Crystal & Space group & Case & measured & Functional & Conduction band minimum below the vacuum level [eV] \\
\hline
Al$_2$O$_3$(11-20) surface & #148 & 7.2 Å film & Al2O3 (amorphous): electron affinity = 3 eV & DFT (PBE) & 3.59 \\